{"compound": "orthorhombic AuCu4Sn3", "space_group": "Pmm2", "system": "Zn_Au center, sublattice concentration 1/4", "method": "r2SCAN", "unit-cell edge length a [Å]": 4.187, "cell length b [Å]": 4.990, "lattice parameter c [Å]": 6.864, "average of the 6 shortest interatomic distances from the doping site [Å]": 2.601, "relative change in mean atomic volume [%]": -0.599}
{"compound": "TaRuRhGe", "system": "(100) film, about 8 Å thick", "method": "HSE06", "electronic DOS in a window of about ±0.2 eV centered on the Fermi energy [states/eV per atom]": 0.503}